According to LDA, AgGa$_{4}$AlTe$_{8}$ (P-42m) (remark: doubtful: the gap is so narrow that the bands may be inverted) has a harmonic average of the effective mass of holes over crystal directions of 0.565 m0. At the r2SCAN level, CaSc2O4 (Fd-3m) shows a harmonic average of the effective mass of holes over crystal directions of 1.573 m0. At the r2SCAN level, ordered In$_{0.2}$Ga$_{0.2}$Al$_{0.6}$As (Imm2) shows a harmonic average of the effective mass of holes over crystal directions of 0.212 m0. At the LDA level, ordered Mg$_{0.4}$Zn$_{0.2}$Cd$_{0.4}$O (Imm2) shows a harmonic average of the effective mass of holes over crystal directions of 1.134 m0 and a formation energy referenced to the Imm2 phases of Mg$_{2}$Zn$_{3}$O$_{5}$ and Mg$_{2}$Cd$_{3}$O$_{5}$ of 0.128 meV atom⁻¹. At the MS2 level, ordered Cd$_{0.2}$Mg$_{0.8}$S$_{0.8}$Se$_{0.2}$ (I-4m2) (remark: doubtful) shows a harmonic average of the effective mass of holes over crystal directions of 0.676 m0. According to LDA, RbLiCdSe$_{2}$ (I-4m2) has a harmonic average of the effective mass of holes over crystal directions of 0.391 m0. According to TM, RbKGaF$_{5}$ (Pmmm) (remark: doubtful) has a harmonic average of the effective mass of holes over crystal directions of 3.642 m0. At the LDA level, NaSrTeI (R3m) shows a harmonic average of the effective mass of holes over crystal directions of 0.765 m0. According to TASK, PdSiS$_{3}$ (C2/m) has a harmonic average of the effective mass of holes over crystal directions of 1.591 m0. At the MGGAC level, InGa2Al2P5 (Imm2) shows a harmonic average of the effective mass of holes over crystal directions of 0.383 m0. According to r2SCAN, Y$_{3}$CuS$_{6}$ (P-1) (remark: doubtful: the gap is so narrow that the bands may be inverted) has a harmonic average of the effective mass of holes over crystal directions of 0.524 m0. At the PBEsol level, CsKCd2Cl4Br2 (I4/mmm) shows a harmonic average of the effective mass of holes over crystal directions of 0.495 m0, a Hill-averaged shear modulus G$_{H}$ of 14.30 GPa, an E$_{Hill}$ of 37.53 GPa, a highest Γ-point phonon frequency of the simulation cell of 263.1 cm⁻¹, a ν$_{H}$ of 0.312 and a v$_{L}$ (polycrystal) of 3.638 km s⁻¹.